Computed values

elemental silicon-I, Nᵢ-C_Si complex, charge +1, Cs symmetry, atom: the defect's C, with 4 Si as neighbours / r2SCAN meta-GGA / single-atom (Einstein) wavenumber (stiffest axis, with all other atoms held): 660 cm-1 / single-atom (Einstein) wavenumber (middle axis, with all other atoms held): 529 cm-1 / single-atom (Einstein) wavenumber (softest axis, with all other atoms held): 505 cm-1
a-InGaZnO₄ at a low density of 5.24 g/cm³, O atom (bonded to 2 In and 2 Zn; to 2 In and 1 Zn without the defect; 3.00 Å from the defect) at an O vacancy holding two H (charge 0; as two H on metals; the missing O was bonded to 2 Ga and 2 Zn; nearest metals Ga at 1.8 Å, Zn at 2.1 Å, Ga at 2.7 Å, Zn at 2.7 Å and Zn at 3.6 Å) / r2SCAN meta-GGA (remark: not checked against measurements; a learned potential made the glass; includes a lasting rearrangement of the glass; with the core hole its sign may differ) / initial-state O 1s binding-energy shift (relative to its element's mean in the defect-free film): 0.01 eV / initial-state O 1s binding-energy shift (relative to the same atom without the defect): 0.57 eV
Ru(0001), with a full layer of H in fcc hollows, C atom (in C6H19N2Si, which has no bond to the surface; bonded to 3 H and Si; C-Si 1.87 Å) of reacted SiMe2(NMe2)2 (turned into C6H19N2Si (with H from the slab, with no bond to the surface)), coverage 0.99 per nm² / PBEsol ΔSCF on r2SCAN+rVV10 geometries (remark: not checked against measurements; other products may be lower; a charge-transfer final state, so the main line may lie higher) / core-level C 1s binding-energy shift (relative to C bonded to 3 H and Si in gaseous SiMe2(NMe2)2, after adding the adsorbate-free surface's work function): 1.58 eV
an isolated pair of neutral H and Pt atoms, lowest electronic state found / scalar-relativistic r2SCAN / energy of the next electron configuration found above the lowest (0.7 Å apart): 0.02 eV / energy of the next electron configuration found above the lowest (0.8 Å apart): 0.05 eV / energy of the next electron configuration found above the lowest (0.9 Å apart): 0.05 eV / energy of the next electron configuration found above the lowest (1 Å apart): 0.04 eV / energy of the next electron configuration found above the lowest (1.1 Å apart): 0.04 eV / energy of the next electron configuration found above the lowest (1.2 Å apart): 0.03 eV
Pt (space group Fm-3m), in shear on (001) along [110], other stresses relaxed / r2SCAN meta-GGA (remark: a lower, probably false magnetic state was set aside; past the first instability in r2SCAN) / volume change (at 7% shear strain): 0.4 % / volume change (at 10.5% shear strain): 0.8 % / volume change (at 11.4% shear strain): 0.9 % / volume change (at 12.2% shear strain): 1.1 % / volume change (at 14% shear strain): 1.4 % / volume change (at 15.8% shear strain): 1.7 %
amorphous HfO₂ with 6.7 OH/nm², reaction O-H* + Ru(EtCp)2 → O-Ru(EtCp)* + EtCpH (Ru(EtCp)2 = bis(ethylcyclopentadienyl)ruthenium) at a full inhibitor layer of ethanol (bound by EtOH + OH* → C2H5O* + H2O; 5.9 per nm²), lateral cell area 1.19 nm², under 10 Pa of gas / transition-state theory on rev-vdW-DF2//r2SCAN+rVV10 (remark: not checked against measurements; from a constrained structure, not a true saddle; one patch of a glass that a learned potential made; the final products' energy is unknown; with estimated vibrations) / log10 of the net rate per site in s⁻¹, ignoring competing reactions (150 °C): -76.5 / log10 of the net rate per site in s⁻¹, ignoring competing reactions (250 °C): -62.2 / log10 of the net rate per site in s⁻¹, ignoring competing reactions (350 °C): -52.5
BuNH2 adsorbed on β-Si3N4(0001) with 6.0 NH2 and 6.0 NH per nm², coverage 0.67 × 10¹⁴ cm⁻², molecular state / ωB97M-V//r2SCAN+rVV10 (remark: not checked against measurements) / adsorption energy (negative if bound): -0.54 eV
zinc-blende aluminium arsenide, point defect O_As, charge -1, atom: Al with 1 O at 1.98 Å, 3 As at 2.62 to 2.86 Å and 1 Al at 2.75 Å, 2.0 Å from the defect / r2SCAN meta-GGA / Bader charge of Al (ground state): 1.66 e / change in the Bader charge of Al (from the perfect crystal): -0.33 e
polar Pca2₁ orthorhombic Hf₀.₅Zr₀.₅O₂, Hf₁₆Zr₁₆O₆₄ SQS (one configuration), (111) film strained biaxially by -3%, collective polarization reversal, o-t-o path / HSE06 on r2SCAN+rVV10 geometries (remark: not checked against measurements; the tetragonal structure is distorted) / switching barrier: 26.6 meV per formula unit
methylated amorphous SiO2 (a model of SiOCH), with 2.8 Si-CH3 and 1.4 OH per nm², carrying the product of O-H* + RuCp2 → O-Ru(C5H5)* + CpH, reaction Ru(C5H5)* + H2 → RuH(C5H5)* + H* (with that H on an atom that held the fragment), supercell area of 1.45 nm² / r2SCAN+rVV10 (remark: one patch of a glass that a learned potential made; the slab may have a lower form) / Bader charge of the reacting O atom at the transition state: -1.46 e / Bader charge of the reacting Ru atom at the transition state: 0.70 e
a-Al₂O₃/a-InGaZnO₄ interface with a nearby oxygen vacancy, 2.0 Å into the amorphous Al2O3 from interface 1, total charge +1, reaction: H in the O vacancy → the vacancy + H on a nearby anion / HSE06 + transition-state theory with a kT/h prefactor (remark: one path at one site in one model; the products have a lower arrangement; not checked against measurements) / log10 of the zero-point-corrected reverse rate per second (at 125 °C): 2.8 / log10 of the zero-point-corrected reverse rate per second (at 400 °C): 7.1
CO_ad → Cad + O_ad on Ni/Si-terminated NiSi(111) / harmonic transition-state theory on RPBE//rev-vdW-DF2 / log10 of the forward rate constant in s⁻¹ (200 °C): -2.4 / log10 of the forward rate constant in s⁻¹ (300 °C): 0.1 / log10 of the forward rate constant in s⁻¹ (400 °C): 1.9 / log10 of the reaction probability per collision from the gas (300 °C): -10.3
pseudomorphic Rh on clean ZrN(100) / r2SCAN+rVV10 (remark: this method missed its lab check on wetting) / energy per atom to add monolayer 1 from the unstrained bulk metal (negative if it wets): 0.82 eV / energy per atom to add monolayer 2 from the unstrained bulk metal: 0.49 eV / energy per atom to add monolayer 3 from the unstrained bulk metal: -0.26 eV / change in surface energy from the first monolayer, against the bulk metal: 1.25 J/m² / binding energy per atom of the first monolayer against free atoms (positive if bound): 4.97 eV
Mo(c-CCHCHCHCH)(CO)₂(NO) adsorbate on the (111) facet of Mo / optB88-vdW//rev-vdW-DF2 (remark: the same calculation in rev-vdW-DF2 missed its lab check) / formation energy (against Mo(s), CH4(g), H2O(g), NH3(g) and H2(g)): 7.00 eV
Si–N bond cleavage in Si(OH)₃-NHSiH₃ (silicon nitride cluster model) via acid hydrolysis with aqueous H₃O⁺, explicit solvation by 3 further H2O, 1 mol dm⁻³ etchant, by an associative mechanism / LC-ωPBE-D3(BJ)/SMD//B3LYP-D4 (remark: this method missed its lab check; in ωB97M-V/SMD it lies below a neighboring minimum, so is no barrier from that side) / Gibbs energy of the second transition state relative to the separated reactants (H transfer, 25 °C): 26.1 kJ/mol
elementary step Rh(CH₂CHCH₂)₃* + O* ⟶ Rh(CH₂CHCH₂)₂* + CH₂CHCH₂O* on O-precovered Rh(111) at 5.1 O per nm², A = 1.57 nm² / r2SCAN+rVV10//rev-vdW-DF2 (remark: the same calculation in rev-vdW-DF2 missed its lab check on clean surfaces' barriers; the barrier may be too high, as the path starts above the reactants' lowest state; the barrier may be too low, as DFT didn't follow the whole path; DFT didn't follow the whole path; the slab's lower magnetic state isn't used) / activation barrier from the separately adsorbed reactants: 2.21 eV
gas-phase HfH₂F fragmenting into HfHF and atomic hydrogen / PBE0-D3(BJ)//ωB97X-D3(BJ) (remark: not checked against measurements; a structure keeps a stray imaginary mode) / bond dissociation energy at 0 K: 3.16 eV
HfZrO₄ (hafnium zirconate) (space group Pc, #7), C_O-C_O complex, polar orthorhombic phase, Hf and Zr in alternate (001) planes, charge +2, at a 3-fold site of O, C1 symmetry, atom: one of the defect's two C, with 1 C, 2 Hf and 1 Zr as neighbours / r2SCAN meta-GGA / single-atom (Einstein) wavenumber (stiffest axis, with all other atoms held): 1356 cm-1 / single-atom (Einstein) wavenumber (middle axis, with all other atoms held): 583 cm-1 / single-atom (Einstein) wavenumber (softest axis, with all other atoms held): 349 cm-1
V_O defect in a stack of a-Al₂O₃ sandwiched between Ru(0001) electrodes, distance to the outermost electrode plane 2.2 Å, interface 2, neighbours: 2 Al, 1 Ru, sheet density 10.5×10¹³ cm⁻² / r2SCAN meta-GGA (remark: one site in one model; not checked against measurements) / formation energy at the electrode's Fermi level (against O2 molecules): 4.21 eV / scavenging energy to move this site's O into the electrode (negative if favourable) (between the electrode's inner atoms): 5.14 eV / energy to move this site's O to the nearer interface (negative if favourable): 1.05 eV
Hacac adsorbed on Si-terminated PtSi(011) (axes b < a < c), Hacac: acetylacetone (enol) / rev-vdW-DF2 / zero-point energy change on adsorption: 0.03 eV / net Bader charge on the adsorbate: -1.25 e / work function change on adsorption (one adsorbate per 1.58 nm²): -0.26 eV / highest harmonic wavenumber of the adsorbate: 3582 cm-1
gas-phase reaction ReCp(CO)2(thf) → ReCp(CO)(thf) + CO, thf: tetrahydrofuran / r2SCAN-D4//PBE0-D3(BJ) (remark: not checked against measurements) / bond dissociation enthalpy at 298 K: 281.8 kJ/mol
amorphous In2O3, In atom (with a share of the trapped electrons; neighbours O at 2.12, 2.19, 2.21 and 2.30 Å; nearest metal In at 2.99 Å; 3.92 Å from the defect) at interstitial H (charge -1; as a hydroxyl; nearest metals In at 2.6 Å, In at 2.7 Å, In at 2.7 Å, In at 3.2 Å and In at 3.2 Å) / LAK ΔSCF on r2SCAN geometries (remark: not checked against measurements; a learned potential made the glass; it may ionize in a larger cell; metals trap two of the electrons, and in HSE06 such forms are almost never as stable as charge +1; includes a lasting rearrangement of the glass; without the cell's charged background, about 0.2 eV higher per unit of positive charge) / core-level In 3d binding-energy shift (relative to its element's mean in the defect-free film): -0.60 eV
beta-gallium sesquioxide (space group C2/m, #12), point defect Se_O, 3-fold O site (2 Ga_oct neighbors), q = 0, n_def = 1e20 cm⁻³, isotropic average / PBEsol (partly with r2SCAN force constants) + T-matrix and Boltzmann transport (remark: the same calculation in r2SCAN missed its lab check) / lattice thermal conductivity at 300 K (with only the defect's mass change): 15.8 W/(m K) / lattice thermal conductivity at 300 K (with only the defect's force-constant change): 15.2 W/(m K)
orthorhombic Pca2_1 HfO₂:Ce with Ce on 12.5% of cation sites and the dopants put into adjacent cation planes in turn, the planes normal to the polar phase's c axis, Hf₂₈Ce₄O₆₄ simulation cell under stress-free conditions, homogeneous 180° switching with the roles of the ferroelectric and spacer layers reversed / DFT (PBEsol) (remark: not checked against measurements) / energy of the reversed state relative to the start, with the dopants left in place: 0.0 meV per formula unit / spontaneous polarization (half the charge switched along c): 48.6 μC/cm²
wurtzite-structure GaN with 6.25% anion-site occupancy by oxygen and 2.08% charge-compensating metal-site vacancies, supercell of Ga₄₇N₄₅O₃, σij = 0 for all components / DFT (PBEsol) (remark: not checked against measurements) / static permittivity perpendicular to c (at fixed strain): 9.91 / static permittivity along c (at fixed strain): 11.17
NiSi2 (space group Fm-3m), free-standing 0.62 nm thick (111) film, 6 atomic layers, both faces Si-terminated and cut 0.78 Å above the next Ni layer, with 8 F atoms/nm² adsorbed in an ordered layer on the top face / r2SCAN meta-GGA / height of F above the film's highest atom: 1.60 Å / shortest distance from adsorbed F to Si: 1.60 Å
hydrogen-passivated Ge(100)-2×1 surface with a single H on every dimer atom, C atom (in C2H6N; bonded to 3 H and N; one of 2 alike) of the adsorbed product of the step Ge-H* + SiMe3(NMe2) → Ge-NMe2* + SiHMe3, coverage 0.78 × 10¹⁴ cm⁻² / r2SCAN+rVV10 (remark: the product may have lower forms) / shortest bond length C-H: 1.09 Å / longest bond length C-H: 1.10 Å / bond length C-N: 1.45 Å / height above the adsorbate-free surface's top heavy atom: 2.7 Å
wurtzite GaN with Er on 4.17% of the cation sites, stress-free, one quasi-random Ga46Er2N48 cell / r2SCAN+rVV10 (remark: not checked against measurements) / lattice constant a: 3.201 Å / lattice constant c: 5.197 Å
clean α-Al₂O₃(0001) slab, C atom (in CH3; bonded to 3 H, and to Al of the surface; one of 2 alike) of reacted AlMe3 (split into CH3Al (on O) and 2 × CH3 (on Al)), coverage 0.73 × 10¹⁴ cm⁻² / r2SCAN+rVV10 (remark: other products may be lower) / shortest bond length C-H: 1.09 Å / longest bond length C-H: 1.10 Å / bond length C-Al (to the surface): 1.95 Å / height above the adsorbate-free surface's top heavy atom: 2.5 Å
bare TiN(100), reaction [C4H9S]* + ZrCl4 → Cl* + [C4H9S]ZrCl3* at a full inhibitor layer of butanethiol (bound by BuSH → C4H9S* + ½ H2; 5.6 per nm²), less one molecule per cell,, 1.78 nm² cell, gas at 10 Pa / transition-state theory on r2SCAN+rVV10 (remark: not checked against measurements; from a constrained structure, not a true saddle; its electronic state is in doubt; the reference layer relaxed to a lower form; with estimated vibrations) / Arrhenius activation energy of the reaction from the adsorbed state (250 °C): 1.02 eV / log10 of the prefactor of the reaction from the adsorbed state in s⁻¹ (250 °C): 11.2 / log10 of the rate constant of the reaction from the adsorbed state in s⁻¹ (250 °C): 1.3
gas-phase reaction Te(OMe)2 → TeH(OMe) + HCHO / r2SCAN-D4//PBE0-D3(BJ) (remark: not checked against measurements) / reaction enthalpy at 298 K: 77.3 kJ/mol
Ta(NH)Br* → Ta(NH)* + Br* on the N-terminated ε-TaN(101̄1) surface / harmonic transition-state theory on optB88-vdW//rev-vdW-DF2 (remark: the same calculation in rev-vdW-DF2 missed its lab check on barriers) / log10 of the forward rate constant in s⁻¹ (200 °C): 7.7 / log10 of the forward rate constant in s⁻¹ (300 °C): 8.5 / log10 of the forward rate constant in s⁻¹ (400 °C): 9.1 / log10 of the backward rate constant in s⁻¹ (300 °C, per site at unit coverages): 9.7